Calculated properties

| Compound | Method | Phonon free energy at 50 K [meV/atom] | Phonon free energy at 100 K [meV/atom] | Phonon free energy at 200 K [meV/atom] | Phonon free energy at 298 K [meV/atom] | Phonon free energy at 600 K [meV/atom] | Phonon free energy at 1000 K [meV/atom] |
|---|---|---|---|---|---|---|---|
| Y-CsSnI3 | r2SCAN+rVV10 | 9 | -4 | -45 | -99 | -308 | -645 |